* LiNbO3-type LiOsO₃ in R3c: DFT-r2SCAN volume 9.8 Å³/atom
* MnCu₇Al₂Si₂ in P2/c: DFT-r2SCAN density 6.66 g/cm³, energy above competing phases 235 meV/atom, cohesive energy 3.88 eV/atom, states at Fermi level 0.33 per eV per atom
* Cs₂Ba₃Bi₄(001) surface in Pnma: r2SCAN+rVV10 surface energy 0.46 J/m2
* Fe₁₈O₂₇·2H₂O in C2: r2SCAN+U+rVV10 net moment 0.00 μB/atom
* Ta₂CuB₂ in R3̄m: DFT-r2SCAN net moment 0.00 μB/atom
* Cs₄HgP₂ in R3̄m: r2SCAN+rVV10 net moment 0.00 μB/atom
* BAsF6 in P-1: r2SCAN+rVV10 volume 13.0 Å³/atom
* NiZrSnO₆ in P2₁/c: r2SCAN+U+rVV10 density 5.89 g/cm³, energy above competing phases 95 meV/atom, states at Fermi level 0.12 per eV per atom
* CuCF₆ in C2/m: r2SCAN+rVV10 largest atomic moment 0.75 μB, magnetisation 0.00 T, lead of parallel spins over the best other order -2 meV per magnetic atom
* La₂FeTiSiN₃ in P2₁/m: DFT-r2SCAN volume 15.8 Å³/atom
* MoSbO4 in Pna21: r2SCAN+U shear modulus 61 GPa, Young's modulus 144 GPa
* RuO₄ in C2/c, treated as non-magnetic: DFT-r2SCAN energy of formation -0.68 eV/atom; vs expt.: RuO4 (monoclinic, C2/c): formation enthalpy = -240 kJ/mol (298 K)